GdMo2Al4 (I4/mmm, #139) / a learned potential, quasi-harmonic to first order, on a structure that the potential relaxed and DFT didn't / mean linear thermal expansion at 300 K by a learned potential: 8.1 10⁻⁶/K / mean linear thermal expansion from 300 to 1000 K by a learned potential: 8.8 10⁻⁶/K / mean Grüneisen parameter at 300 K by a learned potential: 1.52 / thermal pressure coefficient at 300 K by a learned potential: 3.28 MPa/K / thermal expansion along a at 300 K by a learned potential: 8.0 10⁻⁶/K / thermal expansion along b at 300 K by a learned potential: 8.0 10⁻⁶/K
CsLuMgS3 (Cmcm) / the Bethe-Salpeter equation (on r2SCAN's bands) / binding energy of the lowest singlet exciton by the Bethe-Salpeter equation: 0.516 eV / height of the first bright exciton above the lowest singlet: 0.000 meV / separation of the lowest singlet from the first that isn't dark: 0.000 meV / total oscillator strength of the first bright exciton: 1.21 per nm³ / best-polarised oscillator strength of the first bright exciton: 3.6 per nm³ / height of the lowest singlet exciton above the lowest triplet: 113.1 meV